Calculated properties

Calculations on an ordered monolayer of the thiol C10H5F17S (R-SH → RS* + H*, R = 1H,1H,2H,2H-perfluorodecyl, H* on a surface anion) on adsorbate-free anatase TiO₂(101) (2.07 molecules per nm², 2 per cell) with r2SCAN+rVV10 on rev-vdW-DF2 geometries (remark: not checked against measurements; protons moved, so the layer isn't quite the equation's product) yield a reaction energy per molecule relative to the uncoated surface and gas-phase molecules (negative = favorable) of -1.69 eV.

Calculations on the reaction Pt(acac)2(g) + 3 SiH2Cl2(g) → PtSi(s) + 2 CH3C(O)CHCCH2(g) + 2 SiCl2(g) + H2(g) + 2 HCl(g) + 2 H2O(g) (acac: acetylacetonate) with optB88-vdW//rev-vdW-DF2 (remark: this method missed its lab check, putting depositions too far uphill) yield a reaction energy without zero-point or thermal corrections of 5.46 eV, a Gibbs free energy of reaction at 200 °C and 1 bar partial pressure of each gas of 1.29 eV, a Gibbs free energy of reaction at 300 °C and 1 bar partial pressure of each gas of 0.49 eV and a Gibbs free energy of reaction at 400 °C and 1 bar partial pressure of each gas of -0.32 eV.

Calculations on the gas-phase reaction AlMe2(NHtBu) → AlMe2(NH2) + Me2C=CH2 with ωB97M-V//PBE0-D3(BJ) (remark: not checked against measurements) yield a 298 K reaction enthalpy of 56.9 kJ mol⁻¹, a free energy change ΔG for the reaction at 298 K, 1 bar of 3 kJ mol⁻¹, a free energy change ΔG for the reaction at 500 K, 1 bar of -35 kJ mol⁻¹ and a free energy change ΔG for the reaction at 700 K, 1 bar of -72 kJ mol⁻¹.

Calculations on the gas-phase reaction Y(NEtMe)3 + H2O → Y(NEtMe)2(OH) + HNEtMe with r2SCAN-D4//PBE0-D3(BJ) (remark: not checked against measurements) yield a 298 K reaction enthalpy of -70.8 kJ mol⁻¹.

With rev-vdW-DF2, we obtain for pseudomorphic aluminum on rhodium (111) (remark: the same calculation in r2SCAN+rVV10 missed its lab check on wetting) a ΔEf (ML 1) per atom vs. unstrained bulk metal, negative for wetting of -1.02 eV, an energy change per atom on transferring metal from its unstrained bulk to monolayer 2 of -0.15 eV, an energy change per atom on transferring metal from its unstrained bulk to monolayer 3 of 0.13 eV, a change in surface energy on adding the first monolayer, relative to the bulk metal of -2.60 J m-2, a first-layer binding energy per atom with respect to isolated gas-phase atoms (positive if bound) of 4.37 eV and a subsurface burial energy of the first monolayer, per atom (negative if burial is favored) of -0.68 eV.

With r2SCAN+rVV10, we obtain for adsorbed O₃ on clean Pnma NiSi(010), with b the shortest cell edge (coverage 0.89 per nm², reacted: split into O (on Si) and 2 × O (on Ni and Si), 2 O-O bonds opened) (remark: not checked against measurements; the thin slab distorts; the surface is metastable, as it has a lower form; other products may be lower) a ΔE_ads, reactive, from the gas phase (exothermic < 0) of -12.46 eV.

With DD-PBE0 on HSE06 geometries, we obtain for a vacancy of O in rutile SnO2 (P42/mnm) (charge +1, spin 1/2, about C2v symmetry, nucleus: Sn with 6 O at 2.06 to 2.08 Å, 3.76 Å from the atom with the most spin, mean of 2 alike) a Voronoi atomic spin population ρ of 0.003 electrons.

With ωB97M-V//ωB97X-D3(BJ), we obtain for gaseous Ta(OH)2 (name: dihydroxotantalum) (remark: a ground state's spin is unsure) a cation energy change on optimisation from the neutral molecule's geometry of -0.24 eV and an anion relaxation energy (E_relaxed − E_neutral geometry) of -0.07 eV.

With harmonic transition-state theory on rev-vdW-DF2, we obtain for SiH₃N(CH₃)₂_ads → SiH₂N(CH₃)₂_ads + H_ads on silicon-terminated NbSi₂(10-12) (remark: this method missed its lab check on barriers; it probably has a faster way to split) a log10 of the forward rate coefficient in s⁻¹ at 200 °C of 13.0, a log10 of the forward rate coefficient in s⁻¹ at 300 °C of 13.0, a log10 of the forward rate coefficient in s⁻¹ at 400 °C of 13.1, a log10 of the site-normalized backward rate constant in s⁻¹ at unit coverages, 300 °C of 8.7 and a base-10 logarithm of the reactive sticking coefficient at 300 °C of 0.0.

Calculations on SiI3OC(CH3)(CHC(CH3)(O)) adsorbed on Ru/Si-terminated CsCl-type RuSi(110) with rev-vdW-DF2 (remark: a lower, chelated state may have been missed) yield a shortest O–Si bond length between adsorbate and surface of 1.77 angstrom, a shortest C–Ru bond length between adsorbate and surface of 2.21 angstrom, a shortest I–Ru bond length between adsorbate and surface of 2.78 angstrom, a longest C–C bond in the adsorbed species of 1.53 angstrom, a longest C-O bond length in the adsorbate of 1.47 angstrom and an internal O-Si bond length of the adsorbate of 1.62 angstrom.

With vdW-DF2, we obtain for SiH(NMe2)3 adsorbed on bare Cu(111) (coverage 1.14 per nm², intact) (remark: the same calculation in r2SCAN+rVV10 missed its lab check) an adsorption energy, defined as E(adsorbate/surface) − E(surface) − E(free adsorbate) of -0.68 eV.

Calculations on an In atom (bonded to 5 O at 2.06 to 2.21 Å) in a-In–Ga–Zn–O with cation ratio In:Ga:Zn = 1:3:6 (defect-free, quenched sample 3) with r2SCAN meta-GGA (remark: such values missed their lab check, which had only other elements; a learned potential made the glass) yield a nuclear quadrupole interaction constant C_Q(¹¹⁵In) of 258 MHz and a ηQ of 0.26.